Calculated properties

| crystal | space group | functional | total magnetic moment per atom [Bohr magnetons per atom] |
|---|---|---|---|
| BiSb$_3$O$_6$ | Pnma | r²SCAN | 0.0 |
| NbTaK$_2$O$_6$ | P4mm | r²SCAN | 0.0 |
| SnCdCu$_2$Te$_3$Se | Cm | r2SCAN+rVV10 | 0.0 |
| Ag$_{19}$Te$_2$ | P$\bar{4}$m2 | r2SCAN+rVV10 | 0.0 |